With r2SCAN, we obtain for a Zn atom (bonded to 4 O; 2.70 Å from the defect) at interstitial H (charge -1; as a hydroxyl; nearest metals In at 2.5 Å, In at 2.7 Å, Zn at 2.7 Å, In at 2.7 Å and In at 2.9 Å) in amorphous InGaZnO4 with a low mass density of 5.53 g cm⁻³ (remark: not checked against measurements; a learned potential made the glass; metals trap two of the electrons, and in HSE06 such forms are almost never as stable as charge +1; includes a lasting rearrangement of the glass; without the cell's charged background, about 0.2 eV higher per unit of positive charge; with the core hole its sign may differ) an initial-state contribution to the Zn 1s binding energy shift from the average over Zn atoms in the defect-free film of 0.13 eV and a Zn 1s binding energy shift in the initial-state approximation, relative to the same atom without the defect of -0.14 eV.